Calculated properties

crystal & space group & functional & electron effective mass along b [m_e] & electron effective mass along a [m_e] \\
\hline
SrVF$_5$ & C2/c & r2SCAN+U & 28 & 29 \\